According to HSE06, a lithium-for-gallium substitution complexed with a beryllium interstitial defect in wurtzite GaN (P6_3mc) (net spin 1 μB at charge +1 and 0 μB at charge 0) (remark: it has rearranged away from the named sites; the same atoms are lower as another defect; from an extrapolated curve; such barriers missed their lab check, and real ones can be far lower) has a Marcus capture barrier (electron capture at charge +1) of 2.31 eV and a Marcus capture barrier (hole capture at charge 0) of 0.06 eV.
At the HSE06 level, boron at a substitutional site complexed with platinum at a substitutional site in diamond cubic Si (net spin 0 μB at charge +1 and 1 μB at charge 0) (remark: such barriers missed their lab check, and real ones can be far lower) shows a Marcus capture barrier (electron capture at charge +1) of 1.88 eV and a Marcus capture barrier (hole capture at charge 0) of 0.11 eV.